Simulation summary

| compound | space group | method | remark | volume per atom [A^3/atom] |
|---|---|---|---|---|
| VW2HfO8 | P-4m2 | PBEsol | doubtful | 11.5 |